First-principles data

HSE gives Sn on Se's site in free-standing monolayer 2H-WSe2 (remark: a lower bound, as the guest's own compounds aren't counted; not checked against measurements) an uncharged-defect formation energy (W-rich, μ_Sn from bulk α-Sn) of 2.25 eV and an uncharged-defect formation energy (Se-rich, μ_Sn from bulk α-Sn) of 3.22 eV.
r²SCAN+rVV10 gives Mo on S's site beside a vacancy of S across the layer in free-standing monolayer 2H-MoS2 (remark: not checked against measurements) a formation energy of the neutral defect with respect to body-centered cubic molybdenum and α-sulfur of 8.29 eV, an energy of formation when neutral, molybdenum-rich environment of 5.52 eV and an energy of formation when neutral, sulfur-rich environment of 11.07 eV.
HSE gives freestanding monolayer 2H-WS₂ with NH₂ at the S site (remark: a lower bound, as the guest's own compounds aren't counted; not checked against measurements) an E_form (neutral), W-rich, N from N₂(g) and H from H₂(g) of 0.39 eV and an E_form (neutral), S-rich, N from N₂(g) and H from H₂(g) of 1.76 eV.